First-principles data

bare GaAs(110), surface As atom (bonded to 3 Ga, and to In of the adsorbate; 0.2 Å below the adsorbate-free surface's top heavy atom) beside reacted InMe3 (split into C2H6In (on As) and CH3 (on Ga)), coverage 0.74 per nm²
functional: HSE06 ΔSCF on r2SCAN+rVV10 geometries
remark: its lab check passed, but had no case like this; other products may be lower
core-level As 3d5/2 binding-energy shift (relative to the substrate's own line): 0.10 eV